Calculated properties

[PBE0-D3(BJ) on r2SCAN+rVV10 geometries] CaMgSi2O6 with an amorphous structure, reaction Mg-O + NH3 → Mg-NH2 + H-O of one molecule with one Mg-O bond, 1.97 Å bond (low-product choice), Mg attacked with 4 O neighbours, leaving O with 1 Si and 2 Mg neighbours at 112° and 125° to the bond (remark: a learned potential made the glass): theoretical gap of the cell at Γ (before the molecule comes) = 6.39 eV, theoretical gap of the cell at Γ (with the molecule beside it, before it reacts) = 6.44 eV
[harmonic transition-state theory on rev-vdW-DF2] fragmentation of surface-bound Mo(C6H6)2 into surface-bound Mo(C6H6) and C6H6 on the (110) face of molybdenum initially covered by 1.1 C6H6/nm², surface cell area 1.75 nm² (remark: this method missed its lab check on clean surfaces' barriers; the barrier may be too high, as the path starts above the reactants' lowest state; a lower path, on which other bonds change too, may exist; the path may rise further; any barrier to entering the layer is left out; only an estimate, as no saddle converged; may be too fast, as any rise to the separated fragments isn't counted): log10 of the reaction probability per collision from the gas (300 °C, if the layer doesn't block it) = -1.7
[RPBE on rescaled PBEsol geometries] tungsten (W) [Im-3m], [-111]-oriented step edge on the (211) face, non-reconstructed (523) vicinal slab, 1 ML step height, 11.2 Å terrace width (remark: rough, as it depends on the slab's thickness; such dipoles came out smaller than the few measured ones): step dipole moment per period (positive if it lowers the work function) = -0.036 D
[HSE06 (partly with r2SCAN force constants) + T-matrix and Boltzmann transport] ZnTe [F-43m], Sn on Zn's site, neutral, Sn relaxed off the site, like an interstitial beside a vacancy, 1e20 defects/cm³ (remark: the same calculation in r2SCAN missed its lab check): mean phonon-defect scattering rate from the mass change alone (0.5 THz) = 0.018 ns⁻¹, mean phonon-defect scattering rate from the mass change alone (1 THz) = 0.71 ns⁻¹, mean phonon-defect scattering rate from the mass change alone (1.5 THz) = 13 ns⁻¹, mean phonon-defect scattering rate from the mass change alone (2 THz) = 8.4 ns⁻¹
[RPBE//r2SCAN+rVV10] (110) surface of RuAl with 1.0 terrace F per nm², etch step *RuF + *F → RuF2(g) (the Ru is an adatom, and takes F from the terrace), 1.00 nm² surface cell (remark: not checked against measurements; its electronic state is in doubt; r2SCAN+rVV10's magnetism here may be an artefact): activation barrier = 0.74 eV
[optB88-vdW//rev-vdW-DF2] Ir(CH2CHCH2)3(ads) → Ir(CH2CHCH2)2(ads) + CH2CHCH2(ads) on Ir(100) (remark: this method puts whole depositions too far uphill): reaction energy (each species adsorbed separately) = -4.06 eV
[binary-encounter-Bethe (BEB) theory on G0W0 levels//ωB97X-D3(BJ)] gaseous IrCp(CO)(PMe3), name: carbonyl(cyclopentadienyl)(trimethylphosphine)iridium (remark: not checked against measurements): total electron-impact ionization cross section at 50 eV = 35.9 Å², total electron-impact ionization cross section at 70 eV = 37.4 Å², total electron-impact ionization cross section at 100 eV = 36.0 Å², total electron-impact ionization cross section at 200 eV = 28.3 Å², total electron-impact ionization cross section at 500 eV = 16.5 Å², total electron-impact ionization cross section at 1000 eV = 9.97 Å²
[ωB97M-V//r2SCAN+rVV10] hydroxylated monoclinic-phase HfO2(-111) slab with 2.3 on-top OH, 2.3 bridging OH and 2.3 H2O per nm², reaction O-H* + InMe3 → O-InMe2* + CH4 (first ligand exchange), 1.31 nm² surface cell (remark: not checked against measurements; other bonds change too): adsorption energy before reaction (negative if bound) = -1.09 eV